First-principles data

Formula; Symmetry; Method; net spin moment [μB per atom]
CaMg24Zn7Te32; P-43m; HSEsol; 0.00